Relaxed structures from a DFT study of the ligand transfer F* + Al(C2H5)3 → C2H5* + AlF(C2H5)2, which hands C2H5 to a top Hf atom (originally bonded to 6 F) on amorphous HfF4

They can include metastable forms and reference structures, such as a clean host or a free molecule. Learned potentials proposed many of the starting structures, and made any amorphous part.

A slab (AlC6F84H15Hf21), relaxed in r2SCAN+rVV10 with the first 41 atoms held:
127
Lattice="11.8 0 0 0 11.8 0 0 0 27.5" pbc="T T F"
F 5.717 9.584 6
F 1.492 7.548 6.907
F 9.397 2.659 7.144
F 1.214 11.111 7.293
F 5.964 4.958 7.647
F 2.848 3.16 7.697
F 9.274 11.02 7.718
F 5.382 11.571 7.737
F 3.58 6.214 7.822
F 3.494 8.928 7.803
Hf 5.394 9.531 7.841
F 5.854 7.575 8.051
F 11.416 1.073 8.326
F 5.754 2.096 8.572
F 0.294 3.442 8.555
F 7.288 9.639 8.612
F 8.407 6.707 8.658
Hf 2.073 7.484 8.687
Hf 10.201 2.698 8.822
F 10.072 4.825 8.817
F 11.653 7.276 8.796
F 3.118 0.094 8.944
F 1.584 5.478 9.087
Hf 5.205 5.897 9.073
Hf 1.021 11.507 9.11
F 1.482 9.423 9.271
Hf 2.189 3.504 9.42
Hf 8.826 10.73 9.517
Hf 5.036 0.693 9.615
F 9.318 0.978 9.594
F 9.474 8.8 9.646
Hf 9.971 6.732 9.745
F 4.931 10.3 9.732
F 11.016 10.793 9.744
F 8.427 3.249 9.844
F 3.878 7.447 9.807
F 1.375 1.622 9.867
F 7.02 11.754 9.894
F 3.743 4.77 10.005
F 3.712 2.307 10.123
F 6.196 4.356 10.172
F 6.236 6.861 10.562
F 10.868 2.789 10.865
F 1.629 7.308 10.876
F 10.932 5.361 11.013
F 1.74 11.209 11.108
F 6.029 1.939 11.168
F 11.083 7.834 11.206
F 1.292 3.818 11.306
F 8.704 6.658 11.353
F 7.412 8.937 11.441
F 4.178 0.213 11.48
Hf 7.344 3.415 11.555
F 9.022 11.035 11.591
F 11.291 0.411 12.036
F 8.418 1.661 12.02
F 9.156 4.105 12.196
F 6.874 5.195 12.418
Hf 7.023 7.329 12.438
Hf 11.347 3.976 12.483
F 2.234 9.211 12.475
Hf 0.74 7.761 12.649
Hf 2.895 11.11 12.775
F 0.617 5.695 12.896
F 5.104 7.015 12.93
F 4.631 10.014 12.852
F 2.373 1.315 13.021
F 11.459 9.542 12.958
Hf 9.706 0.473 13.089
F 3.993 4.408 13.332
F 10.522 2.372 13.433
F 6.789 2.959 13.513
F 2.528 6.947 13.487
F 10.72 7.241 13.525
F 1.105 3.346 13.746
F 4.621 1.47 13.777
F 6.756 8.826 13.871
F 6.551 11.541 13.912
F 8.292 6.818 13.953
F 9.473 10.475 14.048
F 1.283 11.009 14.003
F 10.414 4.775 14.218
Hf 3.072 2.812 14.339
F 8.396 1.201 14.595
F 11.053 0.296 14.703
Hf 3.986 6.221 14.732
F 0.855 8.428 14.687
F 3.612 10.989 14.758
F 4.351 8.374 14.929
Hf 5.466 10.056 14.874
Hf 6.386 1.627 15.03
Hf 11.433 10.101 15.037
F 5.798 5.754 15.08
F 2.775 4.589 15.341
Hf 9.972 6.463 15.289
F 4.869 2.981 15.507
F 10.225 8.477 15.644
F 2.423 1.825 15.802
F 5.539 0.086 16.049
F 11.576 6.14 16.223
H 9.442 10.711 16.181
F 6.41 9.485 16.408
F 1.088 10.345 16.417
F 3.48 6.668 16.49
F 7.144 2.257 16.623
F 8.669 6.004 16.568
C 10.137 10.871 17.013
H 10.18 0.164 17.094
Al 0.154 10.461 18.008
H 2.827 0.15 18.14
H 11.645 7.908 18.124
H 9.246 9.21 18.145
H 0.522 1.17 18.232
C 9.371 10.289 18.23
H 8.382 10.743 18.316
H 1.442 8.41 18.55
C 0.384 8.654 18.72
C 0.766 0.305 18.861
C 2.288 0.255 19.086
H 9.876 10.479 19.187
H 2.665 1.161 19.567
H 2.577 11.211 19.719
H 0.258 0.482 19.815
C 0.056 8.457 20.206
H 10.788 8.573 20.405
H 0.342 7.464 20.56
H 0.578 9.184 20.834

A slab (AlC6F84H15Hf21), relaxed in r2SCAN+rVV10 with the first 41 atoms held:
127
Lattice="11.8 0 0 0 11.8 0 0 0 27.5" pbc="T T F"
F 5.717 9.584 6
F 1.492 7.548 6.907
F 9.397 2.659 7.144
F 1.214 11.111 7.293
F 5.964 4.958 7.647
F 2.848 3.16 7.697
F 9.274 11.02 7.718
F 5.382 11.571 7.737
F 3.58 6.214 7.822
F 3.494 8.928 7.803
Hf 5.394 9.531 7.841
F 5.854 7.575 8.051
F 11.416 1.073 8.326
F 5.754 2.096 8.572
F 0.294 3.442 8.555
F 7.288 9.639 8.612
F 8.407 6.707 8.658
Hf 2.073 7.484 8.687
Hf 10.201 2.698 8.822
F 10.072 4.825 8.817
F 11.653 7.276 8.796
F 3.118 0.094 8.944
F 1.584 5.478 9.087
Hf 5.205 5.897 9.073
Hf 1.021 11.507 9.11
F 1.482 9.423 9.271
Hf 2.189 3.504 9.42
Hf 8.826 10.73 9.517
Hf 5.036 0.693 9.615
F 9.318 0.978 9.594
F 9.474 8.8 9.646
Hf 9.971 6.732 9.745
F 4.931 10.3 9.732
F 11.016 10.793 9.744
F 8.427 3.249 9.844
F 3.878 7.447 9.807
F 1.375 1.622 9.867
F 7.02 11.754 9.894
F 3.743 4.77 10.005
F 3.712 2.307 10.123
F 6.196 4.356 10.172
F 6.238 6.861 10.56
F 10.869 2.79 10.865
F 1.628 7.305 10.874
F 10.934 5.363 11.014
F 1.738 11.211 11.11
F 6.029 1.939 11.168
F 11.083 7.837 11.204
F 1.293 3.82 11.305
F 8.706 6.658 11.354
F 7.413 8.937 11.438
F 4.177 0.213 11.481
Hf 7.345 3.415 11.555
F 9.021 11.034 11.591
F 11.289 0.412 12.032
F 8.419 1.662 12.02
F 9.158 4.106 12.196
F 6.876 5.197 12.417
Hf 7.025 7.33 12.436
Hf 11.347 3.976 12.483
F 2.231 9.211 12.471
Hf 0.739 7.759 12.647
F 4.629 10.01 12.849
Hf 2.895 11.107 12.776
F 0.617 5.695 12.9
F 5.105 7.019 12.925
F 2.373 1.309 13.032
F 11.459 9.545 12.96
Hf 9.706 0.471 13.088
F 3.997 4.41 13.331
F 10.521 2.372 13.433
F 6.796 2.964 13.515
F 2.531 6.948 13.481
F 10.715 7.243 13.522
F 1.107 3.345 13.745
F 4.627 1.484 13.773
F 6.76 8.831 13.867
F 6.547 11.546 13.904
F 8.29 6.821 13.955
F 9.47 10.475 14.049
F 1.293 10.995 14.021
F 10.416 4.775 14.218
Hf 3.073 2.815 14.342
F 8.397 1.199 14.596
F 11.062 0.292 14.693
Hf 3.99 6.225 14.725
F 0.849 8.417 14.682
F 3.623 11.001 14.755
F 4.353 8.379 14.926
Hf 5.472 10.059 14.872
Hf 6.388 1.633 15.031
Hf 11.433 10.098 15.038
F 5.803 5.76 15.074
F 2.774 4.596 15.335
Hf 9.975 6.464 15.289
F 4.868 2.983 15.513
F 10.222 8.479 15.649
F 2.426 1.83 15.807
F 5.55 0.09 16.05
F 11.581 6.144 16.219
H 9.435 10.731 16.178
F 6.416 9.488 16.405
F 1.075 10.291 16.437
F 3.488 6.671 16.484
F 7.15 2.279 16.615
F 8.674 5.986 16.562
C 10.134 10.9 17.004
H 10.203 0.192 17.058
Al 0.126 10.442 18.019
H 2.822 0.071 18.054
H 0.543 1.145 18.246
H 11.429 7.924 18.236
H 9.173 9.298 18.169
C 9.349 10.372 18.235
H 8.384 10.873 18.317
H 1.289 8.295 18.549
C 0.269 8.639 18.766
C 0.796 0.271 18.857
C 2.325 0.191 19.02
H 9.865 10.555 19.188
H 2.739 1.092 19.479
H 2.622 11.145 19.646
H 0.33 0.448 19.832
C 0.011 8.532 20.276
H 10.776 8.772 20.531
H 0.206 7.526 20.657
H 0.645 9.219 20.843

A slab (AlC6F84H15Hf21), relaxed in r2SCAN+rVV10 with the first 41 atoms held:
127
Lattice="11.8 0 0 0 11.8 0 0 0 27.5" pbc="T T F"
F 5.717 9.584 6
F 1.492 7.548 6.907
F 9.397 2.659 7.144
F 1.214 11.111 7.293
F 5.964 4.958 7.647
F 2.848 3.16 7.697
F 9.274 11.02 7.718
F 5.382 11.571 7.737
F 3.58 6.214 7.822
F 3.494 8.928 7.803
Hf 5.394 9.531 7.841
F 5.854 7.575 8.051
F 11.416 1.073 8.326
F 5.754 2.096 8.572
F 0.294 3.442 8.555
F 7.288 9.639 8.612
F 8.407 6.707 8.658
Hf 2.073 7.484 8.687
Hf 10.201 2.698 8.822
F 10.072 4.825 8.817
F 11.653 7.276 8.796
F 3.118 0.094 8.944
F 1.584 5.478 9.087
Hf 5.205 5.897 9.073
Hf 1.021 11.507 9.11
F 1.482 9.423 9.271
Hf 2.189 3.504 9.42
Hf 8.826 10.73 9.517
Hf 5.036 0.693 9.615
F 9.318 0.978 9.594
F 9.474 8.8 9.646
Hf 9.971 6.732 9.745
F 4.931 10.3 9.732
F 11.016 10.793 9.744
F 8.427 3.249 9.844
F 3.878 7.447 9.807
F 1.375 1.622 9.867
F 7.02 11.754 9.894
F 3.743 4.77 10.005
F 3.712 2.307 10.123
F 6.196 4.356 10.172
F 6.234 6.861 10.565
F 10.874 2.787 10.863
F 1.623 7.308 10.875
F 10.941 5.366 11.012
F 1.734 11.213 11.113
F 6.03 1.938 11.169
F 11.081 7.846 11.2
F 1.298 3.822 11.306
F 8.709 6.656 11.356
F 7.418 8.935 11.434
F 4.171 0.209 11.482
Hf 7.347 3.414 11.553
F 9.026 11.037 11.589
F 11.3 0.404 12.046
F 8.422 1.66 12.02
F 9.161 4.103 12.183
F 6.877 5.196 12.417
Hf 7.029 7.33 12.437
Hf 11.35 3.975 12.481
F 2.216 9.218 12.474
Hf 0.729 7.762 12.649
F 4.619 10.006 12.849
Hf 2.886 11.108 12.784
F 0.614 5.695 12.907
F 5.116 7.015 12.945
F 2.369 1.306 13.03
F 11.459 9.551 12.972
Hf 9.709 0.471 13.09
F 3.994 4.435 13.324
F 10.528 2.368 13.43
F 6.809 2.969 13.514
F 2.53 6.959 13.461
F 10.701 7.238 13.506
F 1.112 3.35 13.742
F 4.638 1.501 13.754
F 6.769 8.838 13.86
F 6.548 11.555 13.891
F 8.28 6.805 13.965
F 9.464 10.474 14.041
F 1.305 10.983 14.072
F 10.398 4.764 14.203
Hf 3.086 2.826 14.321
F 8.403 1.2 14.597
F 11.053 0.287 14.712
Hf 3.964 6.242 14.734
F 0.839 8.414 14.689
F 3.642 11.022 14.754
F 4.356 8.391 14.926
Hf 5.481 10.066 14.863
Hf 6.393 1.639 15.027
F 5.763 5.777 15.143
Hf 11.417 10.092 15.054
F 2.785 4.591 15.343
Hf 9.98 6.453 15.282
F 4.881 2.993 15.499
F 10.198 8.47 15.619
F 2.459 1.829 15.782
F 5.573 0.091 16.05
F 11.625 6.122 16.135
H 9.41 10.824 16.122
F 6.409 9.482 16.402
F 3.363 6.727 16.452
F 0.991 10.256 16.53
F 7.157 2.288 16.61
F 8.715 5.988 16.596
C 10.049 10.842 17.01
H 10.184 0.116 17.193
H 0.358 1.469 17.749
H 8.848 9.21 17.858
H 1.966 0.847 18.036
H 0.793 7.789 18.111
C 9.134 10.231 18.106
Al 11.742 10.184 18.069
H 10.857 7.767 18.21
H 8.223 10.821 18.217
C 1.023 1.086 18.529
C 11.743 8.294 18.586
H 9.6 10.201 19.099
H 1.216 1.915 19.215
C 0.436 11.662 19.243
H 11.352 0.159 19.822
H 1.148 11.298 19.994
C 0.02 8.1 20.109
H 0.04 7.044 20.388
H 0.916 8.562 20.53
H 10.965 8.551 20.621

A slab (C2F83H5Hf21), relaxed in r2SCAN+rVV10 with the first 41 atoms held:
111
Lattice="11.8 0 0 0 11.8 0 0 0 27.5" pbc="T T F"
F 5.717 9.584 6
F 1.492 7.548 6.907
F 9.397 2.659 7.144
F 1.214 11.111 7.293
F 5.964 4.958 7.647
F 2.848 3.16 7.697
F 9.274 11.02 7.718
F 5.382 11.571 7.737
F 3.58 6.214 7.822
F 3.494 8.928 7.803
Hf 5.394 9.531 7.841
F 5.854 7.575 8.051
F 11.416 1.073 8.326
F 5.754 2.096 8.572
F 0.294 3.442 8.555
F 7.288 9.639 8.612
F 8.407 6.707 8.658
Hf 2.073 7.484 8.687
Hf 10.201 2.698 8.822
F 10.072 4.825 8.817
F 11.653 7.276 8.796
F 3.118 0.094 8.944
F 1.584 5.478 9.087
Hf 5.205 5.897 9.073
Hf 1.021 11.507 9.11
F 1.482 9.423 9.271
Hf 2.189 3.504 9.42
Hf 8.826 10.73 9.517
Hf 5.036 0.693 9.615
F 9.318 0.978 9.594
F 9.474 8.8 9.646
Hf 9.971 6.732 9.745
F 4.931 10.3 9.732
F 11.016 10.793 9.744
F 8.427 3.249 9.844
F 3.878 7.447 9.807
F 1.375 1.622 9.867
F 7.02 11.754 9.894
F 3.743 4.77 10.005
F 3.712 2.307 10.123
F 6.196 4.356 10.172
F 6.275 6.845 10.535
F 10.86 2.776 10.877
F 1.656 7.318 10.862
F 10.917 5.337 11
F 1.721 11.216 11.131
F 6.024 1.93 11.172
F 11.093 7.797 11.208
F 1.289 3.813 11.307
F 8.685 6.645 11.33
F 4.15 0.238 11.479
Hf 7.346 3.405 11.54
F 7.403 8.906 11.542
F 9.027 11.043 11.601
F 8.416 1.656 12.021
F 11.292 0.41 12.108
F 9.152 4.096 12.221
F 6.87 5.175 12.376
Hf 11.33 3.99 12.488
Hf 6.982 7.282 12.501
F 2.3 9.223 12.497
F 4.939 7.18 12.645
Hf 0.781 7.778 12.619
F 0.607 5.719 12.847
F 11.589 9.598 12.809
Hf 2.887 11.144 12.791
F 4.635 10.091 12.868
Hf 9.681 0.483 13.116
F 2.377 1.352 13.055
F 4.179 4.456 13.285
F 10.512 2.383 13.459
F 6.806 2.962 13.509
F 2.51 6.932 13.525
F 10.818 7.386 13.591
F 1.11 3.38 13.745
F 4.623 1.518 13.797
F 8.454 6.938 13.863
F 6.687 8.813 13.938
F 9.487 10.422 14.043
F 6.547 11.544 13.952
F 1.292 11.04 14.092
F 10.466 4.856 14.22
Hf 3.088 2.901 14.317
F 6.129 6.235 14.459
Hf 4.156 6.275 14.507
F 8.377 1.21 14.619
F 0.934 8.503 14.677
F 10.949 0.274 14.772
F 3.6 11.033 14.782
F 4.238 8.399 14.866
Hf 5.428 10.075 14.9
Hf 11.414 10.057 14.903
Hf 6.378 1.66 15.044
F 2.785 4.75 15.16
Hf 9.995 6.513 15.35
F 4.903 3.11 15.458
F 10.197 8.548 15.726
F 2.5 1.966 15.821
F 5.543 0.131 16.074
H 7.801 5.075 16.065
F 4.283 6.353 16.381
F 11.455 6.134 16.475
F 6.201 9.447 16.498
F 7.133 2.374 16.604
C 8.313 5.902 16.583
H 7.564 6.707 16.595
F 0.178 10.398 16.656
H 9.365 4.63 18.023
C 8.68 5.479 18.015
H 7.793 5.188 18.583
H 9.166 6.29 18.562

A slab (AlC6F84H15Hf21), relaxed in r2SCAN+rVV10 with the first 41 atoms held:
127
Lattice="11.8 0 0 0 11.8 0 0 0 27.5" pbc="T T F"
F 5.717 9.584 6
F 1.492 7.548 6.907
F 9.397 2.659 7.144
F 1.214 11.111 7.293
F 5.964 4.958 7.647
F 2.848 3.16 7.697
F 9.274 11.02 7.718
F 5.382 11.571 7.737
F 3.58 6.214 7.822
F 3.494 8.928 7.803
Hf 5.394 9.531 7.841
F 5.854 7.575 8.051
F 11.416 1.073 8.326
F 5.754 2.096 8.572
F 0.294 3.442 8.555
F 7.288 9.639 8.612
F 8.407 6.707 8.658
Hf 2.073 7.484 8.687
Hf 10.201 2.698 8.822
F 10.072 4.825 8.817
F 11.653 7.276 8.796
F 3.118 0.094 8.944
F 1.584 5.478 9.087
Hf 5.205 5.897 9.073
Hf 1.021 11.507 9.11
F 1.482 9.423 9.271
Hf 2.189 3.504 9.42
Hf 8.826 10.73 9.517
Hf 5.036 0.693 9.615
F 9.318 0.978 9.594
F 9.474 8.8 9.646
Hf 9.971 6.732 9.745
F 4.931 10.3 9.732
F 11.016 10.793 9.744
F 8.427 3.249 9.844
F 3.878 7.447 9.807
F 1.375 1.622 9.867
F 7.02 11.754 9.894
F 3.743 4.77 10.005
F 3.712 2.307 10.123
F 6.196 4.356 10.172
F 6.226 6.872 10.551
F 10.852 2.775 10.872
F 1.62 7.37 10.862
F 10.906 5.329 10.997
F 1.731 11.211 11.119
F 6.027 1.94 11.169
F 1.307 3.779 11.3
F 8.669 6.621 11.319
F 11.035 7.757 11.278
F 7.417 8.946 11.419
F 4.18 0.21 11.487
Hf 7.347 3.42 11.562
F 9.031 11.064 11.587
F 8.407 1.668 12.038
F 11.306 0.397 12.101
F 9.138 4.1 12.227
F 6.844 5.198 12.425
Hf 7.025 7.331 12.404
Hf 11.361 3.993 12.485
F 2.3 9.222 12.493
Hf 0.765 7.754 12.672
F 0.715 5.702 12.76
Hf 2.878 11.131 12.776
F 5.103 7.046 12.93
F 11.545 9.556 12.859
F 4.682 10.04 12.857
F 2.394 1.348 12.997
Hf 9.7 0.499 13.114
F 4.039 4.429 13.35
F 10.538 2.385 13.453
F 6.765 2.949 13.519
F 2.559 6.964 13.531
F 10.867 7.258 13.728
F 1.149 3.372 13.754
F 4.615 1.408 13.851
F 8.331 6.854 13.869
F 6.79 8.841 13.851
F 6.585 11.558 13.874
F 9.465 10.469 14.011
F 1.299 11.083 14.037
F 10.59 4.892 14.121
Hf 3.084 2.825 14.338
F 8.386 1.247 14.635
Hf 4.019 6.212 14.729
F 0.983 8.545 14.674
F 10.95 0.286 14.781
Hf 5.482 10.072 14.789
F 3.621 10.936 14.757
Hf 11.418 10.068 14.948
F 4.423 8.386 14.974
Hf 6.396 1.627 15.054
F 5.863 5.867 15.092
F 2.807 4.595 15.355
Hf 9.782 6.422 15.4
F 4.915 3.029 15.479
H 9.042 3.715 15.573
F 10.211 8.671 15.694
F 2.493 1.828 15.809
H 7.699 4.762 16.047
F 5.593 11.771 16.028
C 8.78 4.606 16.154
F 6.552 9.384 16.359
H 8.927 10.843 16.443
F 11.317 6.298 16.481
F 3.522 6.665 16.488
F 8.294 7.303 16.58
F 0.332 10.451 16.64
F 6.999 2.091 16.762
C 8.858 11.027 17.523
C 9.13 4.376 17.632
H 10.17 4.065 17.745
H 6.15 5.532 17.702
Al 7.451 8.432 17.692
H 7.966 11.641 17.669
H 9.716 11.644 17.801
H 8.496 3.613 18.09
H 5.069 7.826 18.13
H 9.005 5.285 18.23
H 9.762 9.231 18.32
C 8.779 9.719 18.326
C 6.003 7.517 18.619
C 6.031 5.982 18.689
H 5.108 5.584 19.118
H 6.856 5.622 19.305
H 8.593 9.963 19.378
H 5.93 7.925 19.635

A slab (AlC6F84H15Hf21), relaxed in r2SCAN+rVV10 with the first 41 atoms held:
127
Lattice="11.8 0 0 0 11.8 0 0 0 27.5" pbc="T T F"
F 5.717 9.584 6
F 1.492 7.548 6.907
F 9.397 2.659 7.144
F 1.214 11.111 7.293
F 5.964 4.958 7.647
F 2.848 3.16 7.697
F 9.274 11.02 7.718
F 5.382 11.571 7.737
F 3.58 6.214 7.822
F 3.494 8.928 7.803
Hf 5.394 9.531 7.841
F 5.854 7.575 8.051
F 11.416 1.073 8.326
F 5.754 2.096 8.572
F 0.294 3.442 8.555
F 7.288 9.639 8.612
F 8.407 6.707 8.658
Hf 2.073 7.484 8.687
Hf 10.201 2.698 8.822
F 10.072 4.825 8.817
F 11.653 7.276 8.796
F 3.118 0.094 8.944
F 1.584 5.478 9.087
Hf 5.205 5.897 9.073
Hf 1.021 11.507 9.11
F 1.482 9.423 9.271
Hf 2.189 3.504 9.42
Hf 8.826 10.73 9.517
Hf 5.036 0.693 9.615
F 9.318 0.978 9.594
F 9.474 8.8 9.646
Hf 9.971 6.732 9.745
F 4.931 10.3 9.732
F 11.016 10.793 9.744
F 8.427 3.249 9.844
F 3.878 7.447 9.807
F 1.375 1.622 9.867
F 7.02 11.754 9.894
F 3.743 4.77 10.005
F 3.712 2.307 10.123
F 6.196 4.356 10.172
F 6.262 6.853 10.533
F 10.846 2.776 10.875
F 1.635 7.379 10.864
F 10.888 5.321 10.994
F 1.732 11.219 11.121
F 6.019 1.927 11.169
F 1.301 3.77 11.301
F 8.644 6.621 11.3
F 11.04 7.742 11.305
F 4.182 0.222 11.483
Hf 7.348 3.399 11.544
F 7.376 8.915 11.531
F 9.03 11.052 11.592
F 8.404 1.65 12.033
F 11.301 0.397 12.101
F 9.13 4.087 12.236
F 6.848 5.166 12.39
Hf 11.344 4.006 12.489
Hf 6.978 7.276 12.469
F 2.328 9.24 12.495
F 4.931 7.171 12.646
F 0.716 5.704 12.723
Hf 0.794 7.772 12.671
Hf 2.881 11.163 12.772
F 11.566 9.564 12.859
F 4.676 10.086 12.882
F 2.417 1.405 12.963
Hf 9.699 0.494 13.116
F 4.204 4.436 13.277
F 10.528 2.387 13.453
F 6.759 2.921 13.508
F 2.53 6.938 13.589
F 1.138 3.384 13.755
F 8.506 7.001 13.78
F 10.992 7.262 13.805
F 4.593 1.387 13.88
F 6.717 8.817 13.942
F 6.563 11.518 13.931
F 9.498 10.463 14.022
F 1.281 11.17 13.994
F 10.568 4.907 14.135
Hf 3.089 2.88 14.304
Hf 4.186 6.233 14.493
F 6.174 6.29 14.456
F 8.365 1.233 14.634
F 1.065 8.634 14.669
F 10.938 0.316 14.798
Hf 5.41 10.052 14.833
F 3.564 10.929 14.783
F 4.282 8.366 14.893
Hf 11.466 10.11 14.946
Hf 6.38 1.61 15.049
F 2.818 4.722 15.166
F 4.927 3.088 15.427
Hf 9.784 6.48 15.402
H 8.874 3.83 15.589
F 10.329 8.677 15.724
F 2.51 1.922 15.795
H 7.55 4.949 15.939
C 8.614 4.749 16.127
F 5.572 11.758 16.059
F 4.34 6.303 16.367
F 8.313 7.498 16.518
F 6.236 9.245 16.501
H 8.706 10.865 16.469
F 11.257 6.248 16.554
F 0.42 10.524 16.616
F 6.969 2.102 16.751
C 8.734 10.45 17.49
C 8.846 4.55 17.635
Al 7.686 8.8 17.58
H 9.791 10.248 17.695
H 9.868 4.224 17.835
H 8.167 3.807 18.06
H 8.69 5.476 18.199
H 7.164 11.731 18.345
H 8.764 0.646 18.416
H 6.321 6.078 18.41
C 8.222 11.5 18.492
H 5.052 7.26 18.636
C 5.979 6.88 19.068
C 7.029 7.991 19.216
H 8.331 11.142 19.517
H 7.905 7.602 19.754
H 6.642 8.783 19.868
H 5.728 6.426 20.03

A slab (C2F83H5Hf21), relaxed in r2SCAN+rVV10 with the first 41 atoms held:
111
Lattice="11.8 0 0 0 11.8 0 0 0 27.5" pbc="T T F"
F 5.717 9.584 6
F 1.492 7.548 6.907
F 9.397 2.659 7.144
F 1.214 11.111 7.293
F 5.964 4.958 7.647
F 2.848 3.16 7.697
F 9.274 11.02 7.718
F 5.382 11.571 7.737
F 3.58 6.214 7.822
F 3.494 8.928 7.803
Hf 5.394 9.531 7.841
F 5.854 7.575 8.051
F 11.416 1.073 8.326
F 5.754 2.096 8.572
F 0.294 3.442 8.555
F 7.288 9.639 8.612
F 8.407 6.707 8.658
Hf 2.073 7.484 8.687
Hf 10.201 2.698 8.822
F 10.072 4.825 8.817
F 11.653 7.276 8.796
F 3.118 0.094 8.944
F 1.584 5.478 9.087
Hf 5.205 5.897 9.073
Hf 1.021 11.507 9.11
F 1.482 9.423 9.271
Hf 2.189 3.504 9.42
Hf 8.826 10.73 9.517
Hf 5.036 0.693 9.615
F 9.318 0.978 9.594
F 9.474 8.8 9.646
Hf 9.971 6.732 9.745
F 4.931 10.3 9.732
F 11.016 10.793 9.744
F 8.427 3.249 9.844
F 3.878 7.447 9.807
F 1.375 1.622 9.867
F 7.02 11.754 9.894
F 3.743 4.77 10.005
F 3.712 2.307 10.123
F 6.196 4.356 10.172
F 6.276 6.845 10.534
F 10.86 2.776 10.877
F 1.658 7.317 10.862
F 10.917 5.337 11.002
F 1.72 11.217 11.131
F 6.025 1.931 11.171
F 11.095 7.798 11.204
F 1.289 3.809 11.307
F 8.686 6.647 11.331
F 4.15 0.237 11.48
Hf 7.346 3.406 11.54
F 7.401 8.908 11.539
F 9.027 11.044 11.601
F 8.416 1.657 12.021
F 11.292 0.408 12.11
F 9.153 4.097 12.224
F 6.872 5.176 12.378
Hf 11.332 3.989 12.487
Hf 6.981 7.285 12.499
F 2.294 9.224 12.498
F 4.939 7.18 12.644
Hf 0.779 7.775 12.619
F 0.618 5.713 12.842
F 11.579 9.592 12.814
Hf 2.885 11.143 12.792
F 4.63 10.088 12.869
Hf 9.68 0.485 13.117
F 2.376 1.35 13.058
F 4.18 4.458 13.286
F 10.512 2.383 13.459
F 6.805 2.963 13.508
F 2.51 6.936 13.527
F 10.818 7.366 13.581
F 1.111 3.377 13.745
F 4.623 1.521 13.798
F 8.451 6.948 13.867
F 6.685 8.817 13.934
F 9.482 10.426 14.046
F 6.543 11.547 13.951
F 1.29 11.035 14.094
F 10.477 4.852 14.224
Hf 3.088 2.903 14.318
F 6.128 6.241 14.459
Hf 4.155 6.276 14.508
F 8.375 1.211 14.62
F 0.923 8.498 14.678
F 10.949 0.274 14.773
F 3.601 11.038 14.782
F 4.238 8.399 14.869
Hf 5.428 10.076 14.9
Hf 11.409 10.057 14.905
Hf 6.377 1.663 15.046
F 2.782 4.751 15.158
Hf 9.993 6.508 15.347
F 4.901 3.112 15.461
F 10.186 8.547 15.713
F 2.501 1.968 15.822
H 7.773 5.082 15.984
F 5.547 0.131 16.076
F 4.284 6.349 16.382
F 11.455 6.153 16.478
F 6.205 9.444 16.494
F 7.133 2.384 16.602
C 8.319 5.842 16.564
H 7.593 6.662 16.667
F 0.171 10.39 16.66
H 9.375 4.421 17.853
C 8.703 5.277 17.941
H 7.822 4.938 18.492
H 9.211 6.021 18.557
